Crystal, System, Functional, Remark, Result
unpassivated germanium (100) in the p(2×2) tilted-dimer structure, "Cl atom (bonded to Ta; Cl-Ta 2.33 Å; one of 3 alike) of intact adsorbed TaCl5, coverage 0.78 per nm²", PBEsol ΔSCF on r2SCAN+rVV10 geometries, "its lab check passed, but had no case like this; less sure, as electrons probably drifted into a level that the hole pulls down", "Cl 2p3/2 BE (vs. E_vac of the adsorbate-free surface, one-point calibration to experiment) 203.75 eV"
clean Pd(111), "Cl atom (in ClSi; bonded to Si) of reacted Si2Cl6 (split into Cl3Si (on Pd), 2 × Cl (on Pd) and ClSi (on Pd)), coverage 0.95 per nm²", r2SCAN ΔSCF on r2SCAN+rVV10 geometries, "its lab check passed, but had no case like this; other products may be lower", Cl 2p3/2 core-level binding energy relative to EF (calibrated against one experimental peak) 199.07 eV
bare (0001) surface of α-Al2O3, "Cl atom (bonded to Al of the surface) of the adsorbed product of the step BCl3 → BCl2* + Cl*, coverage 0.73 per nm²", r2SCAN ΔSCF on r2SCAN+rVV10 geometries, "its lab check passed, but had no case like this; the product may have lower forms", "Cl 2p3/2 BE (vs. E_vac of the adsorbate-free surface, one-point calibration to experiment) 203.22 eV"
clean m-HfO2(-111), "Cl atom (bonded to Ta, and to Hf of the surface; one of 2 alike) of intact adsorbed TaCl5, coverage 0.76 per nm²", r2SCAN ΔSCF on r2SCAN+rVV10 geometries, "its lab check passed, but had no case like this", "Cl 2p3/2 BE (vs. E_vac of the adsorbate-free surface, one-point calibration to experiment) 203.98 eV"
clean Co(0001), "Cl atom (in Cl3Si; bonded to Si, and to Co of the surface; one of 2 alike) of the adsorbed product of the step SiCl4 → SiCl3* + Cl*, coverage 1.19 per nm²", PBEsol ΔSCF on r2SCAN+rVV10 geometries, "its lab check passed, but had no case like this; the product may have lower forms", Cl 2p3/2 core-level binding energy relative to EF (calibrated against one experimental peak) 198.94 eV
MgO with a hydroxylated (111) face carrying bridging OH at an areal density of 13.1 nm⁻², "Cl atom (bonded to Mo; one of 2 alike) of intact adsorbed MoO2Cl2, coverage 1.09 per nm²", r2SCAN ΔSCF on r2SCAN+rVV10 geometries, "its lab check passed, but had no case like this; a bond of the surface opens; less sure, as electrons probably drifted into a level that the hole pulls down", "Cl 2p3/2 BE (vs. E_vac of the adsorbate-free surface, one-point calibration to experiment) 201.74 eV"
hydroxylated (-111) face of monoclinic-phase ZrO2 bearing 4.5 bridging OH groups per square nanometer, "Cl atom (bonded to Hf, and to Zr of the surface; accepting an H bond from O; one of 2 alike) of intact adsorbed HfCp2Cl2, coverage 0.75 per nm²", PBEsol ΔSCF on r2SCAN+rVV10 geometries, "its lab check passed, but had no case like this; partly dissociated, with a bond stretched by over 18%; at best metastable, as a reacted form is lower; a bond of the surface opens", "Cl 2p3/2 BE (vs. E_vac of the adsorbate-free surface, one-point calibration to experiment) 203.49 eV"
AlN(0001) surface with three F atoms per four surface Al atoms, "Cl atom (bonded to H, and to Al of the surface; donating an H bond to F) of intact adsorbed HCl, coverage 1.00 per nm²", r2SCAN ΔSCF on r2SCAN+rVV10 geometries, "its lab check passed, but had no case like this; the slab has an unscreened polarization field; the slab's own field lowers the top's lines by roughly 0.55 eV against the substrate's; at best metastable, as a reacted form is lower; a bond of the surface opens", "Cl 2p3/2 BE (vs. E_vac of the adsorbate-free surface, one-point calibration to experiment) 206.67 eV"
bare Al(111), "Cl atom (bonded to Al of the surface) of the adsorbed product of the step TaCl5 → TaCl4* + Cl*, coverage 0.91 per nm²", r2SCAN ΔSCF on r2SCAN+rVV10 geometries, "its lab check passed, but had no case like this; the product may have lower forms", Cl 2p3/2 core-level binding energy relative to EF (calibrated against one experimental peak) 198.03 eV
bare Ru(0001), "Cl atom (bonded to Si) of intact adsorbed SiMeCl3, coverage 0.99 per nm²", r2SCAN ΔSCF on r2SCAN+rVV10 geometries, "its lab check passed, but had no case like this; at best metastable, as a reacted form is lower; the hole is probably overscreened in this small cell; a charge-transfer final state, so the main line may lie higher", Cl 2p3/2 core-level binding energy relative to EF (calibrated against one experimental peak) 200.74 eV
bare bixbyite In2O3(111), "Cl atom (bonded to Hf, and to In of the surface) of intact adsorbed HfCl4, coverage 0.56 per nm²", r2SCAN ΔSCF on r2SCAN+rVV10 geometries, "its lab check passed, but had no case like this; partly dissociated, with a bond stretched by over 18%; at best metastable, as a reacted form is lower", "Cl 2p3/2 BE (vs. E_vac of the adsorbate-free surface, one-point calibration to experiment) 203.74 eV"
pristine GaAs(110), "Cl atom (bonded to Ga of the surface) of the adsorbed product of the step TiCl4 → TiCl3* + Cl*, coverage 0.74 per nm²", HSE06 ΔSCF on r2SCAN+rVV10 geometries, "its lab check passed, but had no case like this; the product may have lower forms", "Cl 2p3/2 BE (vs. E_vac of the adsorbate-free surface, one-point calibration to experiment) 202.81 eV"
bare In0.5Ga0.5As(110), "Cl atom (in Cl5Si2; bonded to Si; one of 5 alike) of reacted Si2Cl6 (split into Cl5Si2 (on As) and Cl (on Ga)), coverage 0.69 per nm²", PBEsol ΔSCF on r2SCAN+rVV10 geometries, "its lab check passed, but had no case like this; the alloy is an ordered stand-in; other products may be lower", "Cl 2p3/2 BE (vs. E_vac of the adsorbate-free surface, one-point calibration to experiment) 205.05 eV"
"bare cubic TaN(100), distorted", "Cl atom (bonded to Mo, and to Ta of the surface; Cl-Mo 2.52 Å, Cl-surface Ta 2.46 Å; one of 2 alike) of intact adsorbed MoCl5, coverage 0.65 per nm²", PBEsol ΔSCF on r2SCAN+rVV10 geometries, "its lab check passed, but had no case like this; the thin slab distorts; the surface is metastable, as it has a lower form; may be in another magnetic state; the slab is probably too thin, so it may be 0.4 eV off", Cl 2p3/2 core-level binding energy relative to EF (calibrated against one experimental peak) 199.08 eV
low-cristobalite SiO2 (101) facet terminated by single silanols at 4.9/nm², "Cl atom (bonded to Al; accepting 2 H bonds from O) of intact adsorbed [AlMe2Cl]2, coverage 0.61 per nm²", r2SCAN ΔSCF on r2SCAN+rVV10 geometries, "its lab check passed, but had no case like this; partly dissociated, with a bond stretched by over 18%", "Cl 2p3/2 BE (vs. E_vac of the adsorbate-free surface, one-point calibration to experiment) 204.76 eV"
clean Cu(110), "Cl atom (in ClMoO2; bonded to Mo, and to Cu of the surface) of the adsorbed product of the step MoO2Cl2 → MoO2Cl* + Cl*, coverage 0.93 per nm²", r2SCAN ΔSCF on r2SCAN+rVV10 geometries, "its lab check passed, but had no case like this; not fully relaxed in its magnetic state; the product may have lower forms", Cl 2p3/2 core-level binding energy relative to EF (calibrated against one experimental peak) 198.95 eV